Computed values

* Ta6ON5 (space group I4/mmm, No. 139): DFT-HSE06 (remark: doubtful: it includes the strain energy of another functional's geometry) enthalpy of formation -1.02 eV atom⁻¹